Simulation summary

La2FeC in Immm | r2SCAN+rVV10 | total magnetic moment per atom: 0.00 μB/atom